{"formula": "Sn6RhSc2", "sg": "Cmmm, orthorhombic", "xc": "r2SCAN", "rigidity modulus [GPa]": 37, "modulus of elasticity in tension [GPa]": 95}
{"formula": "Ni5Mn2Ge", "sg": "P4/mmm, tetragonal", "case": "(112) surface plane", "xc": "BEEF-vdW, on RPBE's structures", "O adsorption energy (BEEF-vdW) [eV]": 0.86}
{"formula": "Al7Ag8YO16", "sg": "P-3m1, trigonal", "xc": "r2SCANh", "cell volume per atom [Å3/atom]": 11.6}
{"formula": "Y3H2", "sg": "P-3m1, trigonal", "xc": "r2SCAN+rVV10", "magnetic moment per atom [Bohr magnetons per atom]": 0.00}
{"formula": "SnGeS4", "sg": "I-4", "xc": "HSE06", "theoretical bandgap energy [eV]": 3.23}
{"formula": "ordered Zr0.5Ti0.5Co2", "sg": "F-43m, cubic", "xc": "r2SCAN", "maximum on-site magnetic moment [μ_B]": 1.48, "Js [T]": 0.60, "magnitude of the spin polarization at the Fermi level [%]": 8}
{"formula": "zinc-blende MgSe", "case": "As_Mg", "xc": "r2SCAN+rVV10, against HSE06's band edges", "donor ionization energy [eV]": 1.47, "defect acceptor level above the valence band edge [eV]": 2.81, "ionisation energy of the defect's deepest level with respect to the closer band edge [eV]": 1.47}
{"formula": "CuTlSe2", "sg": "I-42d, tetragonal", "experiment": "density = 7.11 g/cm³ (chalcopyrite, low-temperature form)", "xc": "r2SCAN", "density [g/cm^3]": 6.88, "energy above the lowest-energy combination of other phases [meV per atom]": -1, "E_coh per atom [eV/atom]": 3.06, "N(EF) [per eV per atom]": 0.03}
{"formula": "Ni3Si4", "sg": "R-3m, rhombohedral", "case": "He_i", "xc": "r2SCAN", "binding energy Eb of one inserted He atom [eV]": -2.19, "ΔV on adding one He atom [Å^3]": 4.0, "change in total magnetic moment of the cell on adding one He atom [μ_B]": 0.00}
{"formula": "Ba2SnSb3", "sg": "Pm", "case": "(102) surface", "xc": "r2SCAN+rVV10", "surface energy σ [J m-2]": 0.54}
{"formula": "Sn3BaS4", "sg": "Pm, monoclinic", "xc": "r2SCAN", "shallow-donor binding energy in the hydrogenic effective-mass approximation [meV]": 11.4, "aB* of a hydrogen-like donor [Å]": 24.7, "static dielectric constant for point-charge screening": 23.7}
{"formula": "EuH", "sg": "Fm-3m, cubic", "xc": "r2SCAN", "density [g/cm^3]": 7.19, "energy above the lowest-energy combination of other phases [meV per atom]": 39, "E_coh per atom [eV/atom]": 2.76, "N(EF) [per eV per atom]": 0.47}
{"formula": "rock-salt AgF", "experiment": "formation enthalpy = -48.5 kcal/mol (NaCl type, 298 K)", "xc": "r2SCAN+rVV10", "formation energy per atom [eV/atom]": -1.15}
{"formula": "GaCdON", "sg": "Pca21, orthorhombic", "case": "Ag_Cd", "xc": "the study of a defect (r2SCAN, along one configuration coordinate)", "full width at half-maximum (FWHM) of the defect-related PL band at room temperature [eV]": 0.43, "HR factor of the defect": 10.0}
{"formula": "Ag5Pt4", "sg": "I4/mmm, tetragonal", "case": "(110) surface plane, sites: 1", "xc": "RPA, on RPBE's structures", "adsorption energy ΔE_ads of O at the random-phase approximation (RPA) level [eV]": 1.44}
{"formula": "ZrPbO4", "sg": "I41/a, tetragonal", "case": "start: HSE06", "xc": "G0W0@HSE06 with spin-orbit coupling", "theoretical bandgap energy [eV]": 3.49}
{"formula": "Ir3FeO8", "sg": "Immm, orthorhombic", "xc": "r2SCAN", "compression modulus [GPa]": 258}
{"formula": "Ba2CuO2I", "sg": "P21/m", "xc": "r2SCAN", "compression modulus [GPa]": 31}
{"formula": "TiCrAs2", "sg": "P-3m1", "case": "(20-21) surface", "xc": "r2SCAN", "surface energy σ [J m-2]": 1.35}
{"formula": "GaZnMg", "sg": "Pnma, orthorhombic", "xc": "r2SCAN", "formation energy per atom [eV/atom]": -0.13}
{"formula": "BaIr", "sg": "R-3m", "xc": "r2SCAN", "maximum on-site magnetic moment [μ_B]": 0.50, "Js [T]": 0.13, "magnitude of the spin polarization at the Fermi level [%]": 30, "energetic preference for ferromagnetism over the lowest-lying alternative ordering [meV per magnetic atom]": 26}
{"formula": "NiAs-type TiAs", "sg": "P63/mmc, hexagonal", "xc": "PBEsol", "formation energy per atom [eV/atom]": -0.96}
{"formula": "MnTi16Sn3O40", "sg": "P1", "xc": "r2SCAN", "remark": "the magnetic order is undecided", "magnetic moment per atom [Bohr magnetons per atom]": 0.05}
{"formula": "IrTi3O", "sg": "Cmcm, orthorhombic", "case": "(130) surface plane", "xc": "r2SCAN", "meta-GGA (r2SCAN) adsorption energy for *F [eV]": -2.688}
{"formula": "Mn3GaAl2", "sg": "Cmmm", "xc": "r2SCAN", "cell volume per atom [Å3/atom]": 13.9}
{"formula": "NaMo3Te3", "sg": "P63/m", "case": "(10-10) surface", "xc": "r2SCAN+rVV10", "work function [eV]": 3.64}
{"formula": "ZrK2O3", "sg": "Pnma, orthorhombic", "xc": "HSE06", "formation energy per atom [eV/atom]": -2.54}
{"formula": "TiGa11Se30", "sg": "P1, triclinic", "xc": "r2SCAN+rVV10", "cell volume per atom [Å3/atom]": 25.1}
{"formula": "Pt2S3", "sg": "Pmmn", "xc": "r2SCAN+rVV10", "cell volume per atom [Å3/atom]": 21.5}
{"formula": "Ti8C2N", "sg": "C2/m, monoclinic", "case": "isolated Nb impurity", "xc": "r2SCAN", "solution enthalpy ΔH_sol of niobium [eV]": -0.11, "solution energy of Nb referenced to its chemical potential at saturation [eV]": -0.11, "Nb solute misfit volume ΔV [Å^3]": 0.8}
{"formula": "Sn7AlO16", "sg": "Immm, orthorhombic", "case": "(010) surface plane", "xc": "r2SCAN", "surface energy σ [J m-2]": 1.04}
{"formula": "Zn8Ge4Si4SbP15", "sg": "P1", "xc": "r2SCANh", "magnetic moment per atom [Bohr magnetons per atom]": 0.00}